Simulation summary

DFT-r2SCAN run on amorphous In-Ga-Zn oxide (In:Ga:Zn = 3:2:1), In atom (bonded to 6 O; 3.60 Å from the defect) at interstitial H (charge +1; as a hydroxyl; nearest metals In at 2.4 Å, In at 2.6 Å, Ga at 2.6 Å, Ga at 2.6 Å and Zn at 2.7 Å) (remark: such values missed their lab check, which had only other elements; a learned potential made the glass) finished: QCC C_Q for In-115 = 54 MHz, EFG asymmetry parameter η = 0.77
LAK on r2SCAN geometries run on amorphous In-Ga-Zn-O (In:Ga:Zn = 4:2:3), In atom (bonded to 5 O; 2.68 Å from the defect) at an O vacancy (charge +2; the missing O was bonded to 2 In, 1 Ga and 1 Zn; nearest metals Zn at 1.8 Å, Ga at 2.5 Å, In at 2.6 Å, In at 2.7 Å and Zn at 3.5 Å) (remark: such values missed their lab check, which had only other elements; a learned potential made the glass; the structure isn't a minimum in HSE06) finished: QCC C_Q for In-115 = 333 MHz
r2SCAN with semicore states run on amorphous In-Ga-Zn-O (In:Ga:Zn = 1:1:2), In atom (bonded to 6 O at 2.10 to 2.28 Å), quenched sample no. 3, free of defects (remark: such values missed their lab check, which had only other elements; a learned potential made the glass) finished: QCC C_Q for In-115 = 134 MHz
DFT-r2SCAN run on low-density amorphous structure of InGaZnO4 at 4.75 grams per cubic centimetre, In atom (bonded to 5 O; 3.56 Å from the defect) at an O vacancy holding two H (charge 0; as two H on metals; the missing O was bonded to 1 In, 1 Ga and 1 Zn; nearest metals Ga at 2.0 Å, Zn at 2.2 Å, In at 2.2 Å, Ga at 3.0 Å and Zn at 3.7 Å) (remark: such values missed their lab check, which had only other elements; a learned potential made the glass) finished: QCC C_Q for In-115 = 363 MHz, EFG asymmetry parameter η = 0.20
HSE06 on r2SCAN geometries run on a-InZnO (In:Zn = 5:1), In atom (bonded to 5 O; to 6 O without the defect; 2.61 Å from the defect) at an O vacancy holding two H (charge +2; as one H on metal and a hydroxyl; the missing O was bonded to 4 In and 1 Zn; nearest metals Zn at 2.0 Å, In at 2.3 Å, In at 2.6 Å, In at 2.7 Å and In at 2.8 Å) (remark: such values missed their lab check, which had only other elements; a learned potential made the glass) finished: QCC C_Q for In-115 = -227 MHz
LAK on r2SCAN geometries run on amorphous In-Ga-Zn oxide (In:Ga:Zn = 3:1:2), In atom (bonded to 6 O; 2.84 Å from the defect) at interstitial H (charge +1; as a hydroxyl; nearest metals Ga at 2.7 Å, In at 2.8 Å, In at 2.8 Å, In at 2.8 Å and Zn at 2.9 Å) (remark: such values missed their lab check, which had only other elements; a learned potential made the glass; includes a lasting rearrangement of the glass) finished: QCC C_Q for In-115 = 162 MHz
LAK on r2SCAN geometries run on amorphous In2O3, In atom (bonded to 6 O; 3.01 Å from the defect) at interstitial H (charge -1; as H on metal; nearest metals In at 1.8 Å, In at 2.0 Å, In at 2.2 Å, In at 3.0 Å and In at 3.4 Å) (remark: such values missed their lab check, which had only other elements; a learned potential made the glass; usually not the lowest form at this charge; includes a lasting rearrangement of the glass; the sign means little, as η is near 1) finished: QCC C_Q for In-115 = 147 MHz
HSE06 on r2SCAN geometries run on amorphous In-Ga-Zn-O (In:Ga:Zn = 10:1:1), In atom (bonded to 4 O; 2.97 Å from the defect) at interstitial H (charge -1; as a hydroxyl; nearest metals Zn at 2.5 Å, In at 2.6 Å, In at 2.6 Å, In at 3.0 Å and In at 3.3 Å) (remark: such values missed their lab check, which had only other elements; a learned potential made the glass; it may ionize in a larger cell; metals trap two of the electrons, and in HSE06 such forms are almost never as stable as charge +1) finished: QCC C_Q for In-115 = -278 MHz
DFT-r2SCAN run on amorphous In-Ga-Zn-O (In:Ga:Zn = 3:1:1), In atom (bonded to 6 O at 2.11 to 2.23 Å), quenched sample no. 4, free of defects (remark: such values missed their lab check, which had only other elements; a learned potential made the glass) finished: QCC C_Q for In-115 = 170 MHz, EFG asymmetry parameter η = 0.80
HSE06 on r2SCAN geometries run on a-InGaO (In:Ga = 1:1), In atom (bonded to 5 O; 3.98 Å from the defect) at an O vacancy holding one H (charge -1; as H on metal; the missing O was bonded to 3 In and 1 Ga; nearest metals Ga at 1.7 Å, In at 1.8 Å, In at 2.5 Å, Ga at 3.6 Å and Ga at 3.7 Å) (remark: such values missed their lab check, which had only other elements; a learned potential made the glass; metals trap two of the electrons, and in HSE06 such forms are almost never as stable as charge +1) finished: QCC C_Q for In-115 = -399 MHz
LAK on r2SCAN geometries run on amorphous In-Zn oxide (In:Zn = 1:2), In atom (bonded to 6 O; 2.25 Å from the defect) at an O vacancy holding two H (charge 0; as two H on metals; the missing O was bonded to 4 In; nearest metals In at 2.3 Å, In at 2.6 Å, In at 2.6 Å, In at 2.8 Å and Zn at 3.0 Å) (remark: such values missed their lab check, which had only other elements; a learned potential made the glass) finished: QCC C_Q for In-115 = -130 MHz
HSE06 on r2SCAN geometries run on amorphous In-Ga-Zn-O (In:Ga:Zn = 4:1:1), In atom (bonded to 5 O; 3.23 Å from the defect) at interstitial H (charge -1; as H on metal; nearest metals In at 1.8 Å, In at 2.1 Å, Zn at 2.2 Å, Zn at 2.8 Å and Ga at 3.0 Å) (remark: such values missed their lab check, which had only other elements; a learned potential made the glass; the structure isn't a minimum in HSE06; usually not the lowest form at this charge; the sign means little, as η is near 1) finished: QCC C_Q for In-115 = 173 MHz
HSE06 on r2SCAN geometries run on a-InZnO (In:Zn = 1:3), In atom (bonded to 5 O; 3.83 Å from the defect) at interstitial H (charge -1; as H on metal; nearest metals Zn at 1.8 Å, Zn at 1.9 Å, In at 2.1 Å, Zn at 2.9 Å and Zn at 3.0 Å) (remark: such values missed their lab check, which had only other elements; a learned potential made the glass; usually not the lowest form at this charge) finished: QCC C_Q for In-115 = 73 MHz
LAK on r2SCAN geometries run on amorphous In-Ga-Zn oxide (In:Ga:Zn = 2:1:1), In atom (bonded to 4 O; 3.20 Å from the defect) at interstitial H (charge +1; as a hydroxyl; nearest metals Zn at 2.5 Å, In at 2.7 Å, In at 2.8 Å, In at 3.2 Å and In at 3.2 Å) (remark: such values missed their lab check, which had only other elements; a learned potential made the glass; the sign means little, as η is near 1) finished: QCC C_Q for In-115 = 226 MHz
LAK on r2SCAN geometries run on amorphous In-Ga-Zn-O (In:Ga:Zn = 2:2:1), In atom (bonded to 5 O and 1 H; to 5 O without the defect; 2.00 Å from the defect) at interstitial H (charge -1; as H on metal; nearest metals In at 1.9 Å, In at 2.0 Å, Zn at 2.5 Å, Ga at 2.7 Å and Zn at 3.1 Å) (remark: such values missed their lab check, which had only other elements; a learned potential made the glass; usually not the lowest form at this charge; includes a lasting rearrangement of the glass) finished: QCC C_Q for In-115 = -195 MHz
DFT-r2SCAN run on amorphous In-Ga-Zn-O (In:Ga:Zn = 1:2:1), In atom (bonded to 6 O at 2.03 to 2.58 Å), quenched sample no. 3, free of defects (remark: such values missed their lab check, which had only other elements; a learned potential made the glass; the sign means little, as η is near 1) finished: QCC C_Q for In-115 = 313 MHz, EFG asymmetry parameter η = 0.99
LAK on r2SCAN geometries run on amorphous In-Ga oxide (In:Ga = 3:1), In atom (bonded to 5 O; to 6 O without the defect; 2.51 Å from the defect) at interstitial H (charge +1; as a hydroxyl; nearest metals Ga at 2.4 Å, In at 2.5 Å, Ga at 2.5 Å, In at 2.6 Å and In at 3.3 Å) (remark: such values missed their lab check, which had only other elements; a learned potential made the glass) finished: QCC C_Q for In-115 = 167 MHz
LAK on r2SCAN geometries run on amorphous In-Ga-Zn oxide (In:Ga:Zn = 5:1:3), In atom (bonded to 5 O; 3.58 Å from the defect) at interstitial H (charge +1; as a hydroxyl; nearest metals In at 2.5 Å, In at 2.5 Å, In at 3.0 Å, In at 3.0 Å and In at 3.0 Å) (remark: such values missed their lab check, which had only other elements; a learned potential made the glass) finished: QCC C_Q for In-115 = 236 MHz
HSE06 on r2SCAN geometries run on amorphous In-Ga-Zn oxide (In:Ga:Zn = 5:1:6), In atom (bonded to 5 O; 2.56 Å from the defect) at an O vacancy holding one H (charge +1; as H on metal; the missing O was bonded to 3 In; nearest metals In at 2.1 Å, In at 2.3 Å, In at 2.6 Å, In at 2.9 Å and In at 3.3 Å) (remark: such values missed their lab check, which had only other elements; a learned potential made the glass) finished: QCC C_Q for In-115 = -246 MHz
HSE06 on r2SCAN geometries run on amorphous In-Ga-Zn-O (In:Ga:Zn = 1:3:2), In atom (bonded to 6 O; 3.86 Å from the defect) at interstitial H (charge -1; as H on metal; nearest metals In at 1.8 Å, Zn at 2.2 Å, Zn at 2.9 Å, Zn at 2.9 Å and Ga at 3.1 Å) (remark: such values missed their lab check, which had only other elements; a learned potential made the glass; usually not the lowest form at this charge; includes a lasting rearrangement of the glass; the sign means little, as η is near 1) finished: QCC C_Q for In-115 = -169 MHz